Simulation summary

| Formula | Case | Functional | Remark | Segregation energy from its most stable site in bulk Ir (negative if bound) (mean per solute atom) [eV] |
|---|---|---|---|---|
| O segregated to the Σ75 (3 4̄ 0)/(2 1̄1 10) asymmetric grain boundary (52.2°) in fcc Ir | lowest-energy solute arrangement identified, 5.41 per nm² | RPBE | not checked against measurements; the solute changed the boundary's structure; a lower structure may exist | -2.30 |